First-principles data

We ran DFT-HSE06 on H_i point defect near the interface of a-ZrO2 on a-Al2O3 (depth of 4.7 Å in amorphous Al2O3 from interface 2, 1 O neighbor(s) in charge state +1, 2 Al neighbor(s) in charge state -1) (remark: one site in one model) and found that its total spin moment in charge state -1 is 0.00 μ_B, its H–Al bond length, the shortest bond of the H atom, in charge state -1 is 1.763 Å and its IAO charge of the H atom, charge state -1 is -0.28 e.

When 1H-MoS2 monolayer (free-standing) with two nearest-possible S vacancies on opposite faces, plus one C atom (at the top of the permeation barrier) is calculated with r2SCAN+rVV10, the total magnetic moment is 0.00 μ_B.